{"formula": "Ba2CuZn2As3", "sg": "P63/mmc", "xc": "HSE06 hybrid DFT", "volume per atom [Å³ per atom]": 25}
{"formula": "Ba₁₂Cr₁₀O₂₅(BO₃)₂", "sg": "P6̄, hexagonal", "xc": "r2SCAN+U", "largest atomic magnetic moment [μB]": 2.40, "saturation magnetic polarisation Js [T]": 0.00, "energy of the lowest non-ferromagnetic order relative to the ferromagnetic state [meV per magnetic atom]": -93}
{"formula": "Cs₂LiGdI₆", "sg": "P6₃mc, hexagonal", "xc": "DFT (PBE)", "theoretical direct gap Eg^dir [eV]": 1.45}
{"formula": "half-Heusler MgNiBi", "xc": "DFT (PBE)", "formation enthalpy [eV atom⁻¹]": -0.2}